DFT results

According to r2SCAN meta-GGA, beryllium aluminum sulfide (BeAl$_2$S$_4$) in I$\bar{4}$ has a shear modulus μ of 39 GPa and a Young's modulus E of 97 GPa.